Calculated properties

Q: What does PBE give for ordered CuIn₀.₅Ga₀.₅Se₂ [No. 82] (+0.75% biaxial strain in the (110) plane)?
A: The total energy per atom referenced to zero strain is 0.781 meV per atom and the mean in-plane stress σ_∥ (positive = tensile) is 0.772 GPa.

Q: What does optB88-vdW give for ordered Ge₀.₅Si₂.₅N₄ [No. 82] (+4.5% biaxial strain in the (100) plane)?
A: The electron band mass is 0.82 m0.

Task: estimate the PBE result for ordered SnSe₀.₅Te₀.₅ [No. 166] (+4.5% uniaxial strain along [1-100]).
Answer: mean transverse strain ε_trans -1.322 %

Task: estimate the r2SCAN result for K₃BiV₂O₈ [No. 164].
Answer: maximum local spin moment 0.000 μ_B